{"formula": "amorphous HfO2 with 6.7 OH per 100 Å² of surface", "case": "reaction [C4H9S]* + LaCp3 → C5H5* + [C4H9S]La(C5H5)2* (LaCp3 = tris(cyclopentadienyl)lanthanum) at a full inhibitor layer of butanethiol (bound by BuSH + OH* → C4H9S* + H2O; 3.3 per nm²), slab cell with a surface area of 1.19 nm²", "xc": "r2SCAN+rVV10", "remark": "an unconfirmed saddle; one patch of a glass that a learned potential made", "net Bader charge of the reacting Hf atom at the TS [e]": 2.66, "net Bader charge of the reacting S atom at the TS [e]": -0.65, "net Bader charge of the reacting La atom at the TS [e]": 1.85}
{"formula": "pristine TiN(100)", "case": "reaction [C6H6N]* + Mo(CO)6 → [C6H6N]Mo(CO)5* + CO at a full inhibitor layer of aniline (bound by aniline → C6H6N* + ½ H2; 4.5 per nm²), slab cell with a surface area of 1.78 nm²", "xc": "rev-vdW-DF2//r2SCAN+rVV10", "remark": "not checked against measurements; from a constrained structure, not a true saddle", "transition-state energy referenced to the reactants at infinite separation [eV]": 5.22, "activation energy from the adsorbed state [eV]": 5.46}
{"formula": "bare Cu(111)", "case": "reaction RuO4 → RuO3* + O* at a full inhibitor layer of 1-octanethiol (bound by OctSH → C8H17S* + ½ H2; 6.1 per nm²), less one molecule per cell,, 1.48 nm² cell", "xc": "r2SCAN+rVV10", "remark": "an unconfirmed saddle; its electronic state is in doubt", "net Bader charge of the reacting Cu atom at the TS [e]": 0.40, "net Bader charge of the reacting Ru atom at the TS [e]": 1.67, "net Bader charge of the reacting O atom at the TS [e]": -1.07}
{"formula": "clean (110) facet of W", "case": "reaction WF6 → WF5* + F* at a full inhibitor layer of butanethiol (bound by BuSH → C4H9S* + ½ H2; 6.1 per nm²), less one molecule per cell,, slab cell with a surface area of 1.48 nm²", "xc": "optB88-vdW//r2SCAN+rVV10", "remark": "not checked against measurements; the inhibitors move aside, over an unknown barrier; the reference layer relaxed to a lower form", "reaction energy to the adsorbed products, relative to the separated reactants [eV]": -2.24}